formula & space group & functional & bulk modulus B0 [GPa] \\
\hline
Nb5Bi2Na7O21 & R3 & r2SCAN meta-GGA & 79 \\
Hf7ScN10 & P1 & r2SCAN meta-GGA & 206 \\
LiGdSi2N4 & Pca21 & r2SCAN meta-GGA & 158 \\
KC3ON4H & C2/c & r2SCAN meta-GGA & 23 \\
ZnCd3O4 & Pmn21 & r2SCAN meta-GGA & 139 \\
AlZn2LaSi & Imm2 & r2SCAN+rVV10 & 87 \\
Mn2Rh2Sb & P-3m1 & r2SCAN meta-GGA & 133 \\
Al3Pt5 & Cmmm & r2SCAN meta-GGA & 223 \\
BiCsO2 & C2/c & r2SCAN+rVV10 & 27 \\
MgPd6O8 & Fm-3m & r2SCAN meta-GGA & 150 \\
AgMg3PdP3O12 & C2/c & r2SCAN+rVV10 & 130 \\
Au3Ni & P4/mmm & r2SCAN meta-GGA & 162 \\
Al2Nb3Sc2Si2 & Pnma & r2SCAN meta-GGA & 134 \\
Pb2TeO5 & C2/c & r2SCAN+rVV10 & 78 \\
Be2HfC2 & P-3m1 & r2SCAN meta-GGA & 224 \\
Fe2Pt5 & C2/c & r2SCAN meta-GGA & 231 \\
Os3CaNa4O12 & P3 & r2SCAN meta-GGA & 65 \\
MgYB5O10 & P21/c & r2SCAN meta-GGA & 159 \\
Th2O2S & P-3m1 & r2SCAN meta-GGA & 152 \\
GeSi13C14 & Pmm2 & r2SCAN+rVV10 & 227 \\
Zn3Ir3Ni2 & P4/mmm & DFT (PBEsol) & 223 \\
Sn5Cu5Sc4Na2K & P3m1 & r2SCAN+rVV10 & 27 \\
Al6Mg9Na8SiP16 & Cm & r2SCAN meta-GGA & 45 \\
TiLu3O6 & Ia-3 & r2SCAN+U & 168 \\